DFT results

crystal & symmetry & system & measured & method & remark & result \\
\hline
Cs6B2SO5 & Pm & - & - & HSE06 hybrid DFT & doubtful: it includes the strain energy of another functional's geometry & formation energy per atom -1.8 eV atom⁻¹ \\
InAl$_5$Sb$_6$ & #156 & - & - & PET-OMAD-S (machine-learned potential) & - & softest optical mode frequency at q = 0 (negative if unstable) 27.83 cm⁻¹ \\
In$_2$GaAlP$_4$ & #115 & - & - & DFT (PBEsol) & - & elastic modulus C$_{33}$ 110.2 GPa; elastic modulus C$_{44}$ 51.06 GPa; isotropic Poisson ratio (VRH) 0.279; empirical Vickers hardness estimate 5.929 GPa; polycrystalline longitudinal sound velocity 5.574 km/s; polycrystalline transverse sound velocity 3.088 km/s \\
Sr$_4$HfPbO$_8$ & #10 & - & - & MGGAC & - & average electron effective mass 0.55 m₀ \\
BaCaZn2Ag2 & P-3m1 & - & - & r2SCAN meta-GGA & - & ρ 5.685 g cm⁻³; nearest-neighbor distance averaged over all atoms 2.924 Å; lattice constant a 4.663 Å; c 8.128 Å; average distance from the Zn site to its 10 nearest neighbors 3.166 Å \\
LaAlTe2 & Pm & - & - & HSE06 hybrid DFT & - & softest optical mode frequency at q = 0 (negative if unstable) 76.73 cm⁻¹ \\
CdZn$_3$Se$_2$Te$_2$ & #8 & biaxial ε$_∥$ = +2.4%, (001) plane & - & HSE06 hybrid DFT & - & calculated lowest direct band-gap energy E$_{dir}$ 1.371 eV; energy relative to the unstrained structure 7.343 meV atom⁻¹; average of the two in-plane principal stresses (tension taken as positive) 1.747 GPa \\
SrCaPtAl & #160 & - & - & mBEEF & - & formation energy per atom -0.7 eV atom⁻¹ \\
Au2CdSiS4 & I-42m & - & - & HISS & - & average electron effective mass 0.19 m₀ \\
Y$_6$Ge$_3$SeS$_2$ & #12 & - & - & PET-OMAD-S (machine-learned potential) & - & B$_0$ 75 GPa \\
Ca$_2$PtSn & #123 & - & - & DFT (PBEsol) & - & elastic modulus C$_{44}$ 34.61 GPa; direction-averaged ω$_p$ 5.675 eV; in-plane Drude plasma frequency 6.422 eV; ω$_p$ ∥ c 3.759 eV; bulk resistivity × MFP, directional mean 15.21 10⁻¹⁶ Ω m²; ρ$_{0λ}$ within the basal plane 12.28 10⁻¹⁶ Ω m² \\
NiPd3Ag & C2/c & - & - & BLYP & doubtful: it includes the strain energy of another functional's geometry & enthalpy of mixing ΔH$_{mix}$ from the Immm end members Pd$_4$Ag and Ni$_4$Ag 9.819 meV atom⁻¹ \\
RbLiZn3O4 & Cm & - & - & HSE06 hybrid DFT & without LO-TO splitting & highest phonon wavenumber at q = 0 (without LO–TO splitting) 627 cm⁻¹ \\
Al5AsSb4 & Imm2 & at 2 GPa & - & DFT (PBEsol) & - & softest optical mode frequency at q = 0 (negative if unstable) 51.23 cm⁻¹; orientation-averaged phonon thermal conductivity at 300 K 23.28 W/(m·K); average κ$_L$ at 300 K (isotopically pure) 23.56 W/(m·K) \\
Se$_2$I & #12 & - & - & r2SCAN+D3(BJ) & - & average distance from the I site to its 2 nearest neighbors 2.873 Å \\
Al$_4$N$_2$PAs & #111 & - & - & DFT-LDA & - & DOS within ~0.2 eV of E$_F$ 0.169 states/eV per atom \\
La$_2$NiTe & #166 & - & - & PET-OMat-S (machine-learned potential) & - & B$_0$ 49 GPa \\
LiLa2AuO2Se2 & P-4m2 & - & - & DFT (PBEsol) & - & orientationally averaged effective hole mass (harmonic average) 0.455 m₀; Hill shear modulus 34.15 GPa; Young's modulus (Voigt–Reuss–Hill average) 88.94 GPa; elastic modulus C$_{11}$ 147.0 GPa; elastic modulus C$_{12}$ 51.06 GPa \\
AlScIrPt & #216 & lattice fixed to that of MgScIrPt & - & r2SCAN+rVV10 & - & calculated bandgap energy 0.0 eV \\
InGaPSb & #31 & - & - & HSE06 hybrid DFT & doubtful: it includes the strain energy of another functional's geometry & formation energy per atom -0.3 eV atom⁻¹ \\
NaAg4Cl5 & I4/mmm & - & - & PET-MAD-S 1.6+D3(BJ) (machine-learned potential) & - & B$_0$ 44 GPa \\
sulfurous oxychloride & #11 & - & - & MACE-MPA-0+D3(BJ) (machine-learned potential) & doubtful: it relaxed to a cell whose proportions differ from the given one's by over 8% & atomic volume 25 Å3/atom \\
LuNi2B2C & I4/mmm & +1.5% uniaxial strain along [001] & - & HSE06 hybrid DFT & - & atomic volume 10 Å3/atom \\
Au$_2$ScF$_5$ & #71 & at 6 GPa & - & TASK & - & calculated lowest direct band-gap energy E$_{dir}$ 0.956 eV \\
GaAl$_3$N$_4$ & #166 & ε_[1$\bar{1}$00] = -1.5%, uniaxial & - & r2SCAN meta-GGA & - & softest optical mode frequency at q = 0 (negative if unstable) 151.4 cm⁻¹; orientation-averaged phonon thermal conductivity at 300 K 23.05 W/(m·K); κ$_{ph}$(300 K) perpendicular to the c axis 27.58 W/(m·K); c-axis κ$_{lat}$ at 300 K 14.00 W/(m·K); average κ$_L$ at 300 K (isotopically pure) 23.22 W/(m·K) \\
BaCuZnSn & R3m & - & - & PBEsol+D3(BJ) & - & formation energy per atom -0.2 eV atom⁻¹ \\
Al$_4$RhNi & #139 & lattice fixed to that of Mg$_4$RhNi & - & HSE12s & - & calculated bandgap energy 0.0 eV \\
strontium metaphosphate & #12 & - & - & DFT (PBEsol) & - & calculated lowest direct band-gap energy E$_{dir}$ 4.897 eV \\
SiGe & #51 & - & Si0.5Ge0.5 (alloy, amorphous): optical gap = 1.43 eV (film, hydrogenated a-Si,Ge:H, about 50 at.% Ge, magnetron sputtered, Tauc plot) & HSE06 hybrid DFT & - & calculated bandgap energy 0.9 eV \\
CsRb$_2$SbF$_6$ & #146 & - & - & optB86b-vdW & - & formation energy per atom -2.8 eV atom⁻¹ \\
YHOSe & #11 & - & - & DFT (PBEsol) & - & formation energy per atom -2.0 eV atom⁻¹ \\
AuSn & I4/mmm & - & - & SG4 & - & DOS within ~0.4 eV of E$_F$ 0.450 states/eV per atom \\